Calculated properties

At the ωB97M-V/SMD//B3LYP-D4 level, Si–Br bond scission by OH⁻(aq) in the Si(SiH₃)₃–Br cluster representing a halogen-etched Si surface (no additional explicit H2O molecules, 1 mol/L etchant, direct route without an adduct) (remark: this method missed its lab check; no saddle was found, so a constrained structure stands in for it; with so few waters the separated reactants lie too high, so the etchant seems too reactive) shows an electronic energy of the transition state relative to the separated reactants (Si-O forms and Si-Br breaks) of -10.3 kJ/mol.

According to ωB97M-V/SMD//B3LYP-D4, wet-chemical Si-H bond oxidation by aqueous HOCl in a Si(SiH₃)₃-H cluster representing silicon (one-step oxidation pathway at c_etchant = 1 M, model with 3 additional explicit H₂O) (remark: this method missed its lab check) has an electronic energy of the transition state relative to the separated reactants (Si-O forms, H-O forms, Si-H breaks, O-Cl breaks and H transfer) of 97.0 kJ/mol.